First-principles data

formula  system  functional  remark  initial-state Ga 1s core-level binding energy shift relative to the Ga average in the defect-free film [eV]  ΔEB(Ga 1s, initial state) with respect to the same site in the defect-free cell [eV]
amorphous InGaZnO4  Ga atom (bonded to 4 O; to 5 O without the defect; 2.16 Å from the defect) at an O vacancy holding one H (charge +1; as H on metal; the missing O was bonded to 1 In, 2 Ga and 1 Zn; nearest metals Zn at 2.0 Å, Ga at 2.2 Å, In at 2.3 Å, Zn at 3.3 Å and Ga at 3.4 Å)  r²SCAN  not checked against measurements; a learned potential made the glass; includes a lasting rearrangement of the glass; without the cell's charged background, about 0.2 eV higher per unit of positive charge; with the core hole its sign may differ  0.52  0.20